At the HSE level, interstitial Hf near the interface of monoclinic HfO2(001) on amorphous SiO2 (1.1 Å into the amorphous SiO2 from interface 2, bonded to 5 O at charge +4, bonded to 6 O at charge -2) (remark: one site in one model; the defect moves or rebonds away from this site) shows a M_tot (spin) for charge state +1 of 1 μB, a Hf–O bond length, the shortest bond of the Hf atom, in charge state +1 of 1.921 Å, a net atomic charge on the Hf atom from IAO population analysis, charge state +1 of 1.62 e and a max. Hirshfeld spin per atom (Si, q = +1) of 0.66 μB.